First-principles data

Sc2GeTe (P63/mmc, no. 194) / DFT-PBEsol / density of states within about 0.2 eV of the Fermi level: 0.236 states/eV per atom
MnC2O6 (R-3, no. 148) / rVV10 / largest spin moment on one atom: 2.565 μB
Ga2Co4Mn2C, (101) slab, about 8 Å thick (on the ordered crystal's own axes), with Ni for the outermost Co / DFT (r2SCAN) (remark: doubtful) / work function: 4.62 eV
In3P2As (Pmn21), (100) surface, 8.4 Å film / DFT-PBEsol / surface energy: 0.62 J/m²
D024 Pt3Ti, Na on the Pt site (site 1 of 2), 8.33% Na / DFT (r2SCAN) (remark: doubtful: the average over energy may be far from the value at the Fermi level itself, and can even change the other way) / density of states within about 0.4 eV of the Fermi level: 0.485 states/eV per atom
Mn3Sb, (111) film, about 9 Å thick, with Ni for the outermost Mn / rMS-RPBEl / work function: 4.32 eV
ZnSnSbBi, (11-20) film, about 9 Å thick (on the ordered crystal's own axes), with As for the outermost Bi / DFT (r2SCAN) / electron affinity: 4.49 eV
B2 InRh, Cd on the In site, 1 in 16 / MS-PBEl (remark: doubtful: it includes the strain energy of another functional's geometry) / substitution energy: 0.27 eV
AlB2-type magnesium diboride (P6/mmm, no. 191), S on the B site, 1 in 48 / hybrid DFT (HSE06) / density of states within about 0.4 eV of the Fermi level: 0.162 states/eV per atom
ZrMgN2 (I41/amd, no. 141) / r2SCAN+SOC / theoretical smallest direct gap: 0.986 eV
BiIn2Au2(100) slab (Cmc21, no. 36), 6.4 Å film / HISS (remark: doubtful: it includes the strain energy of another functional's geometry) / surface energy: 0.54 J/m²
Ta2WSe4Te2 (P3m1), neutral Te vacancy (site 2 of 2), 36-atom cell / vdW-DF-cx (remark: doubtful: the cells may differ in a second way, such as a distortion that only some of them made, so their differences needn't come from the stated change) / density of states within about 0.4 eV of the Fermi level: 0.516 states/eV per atom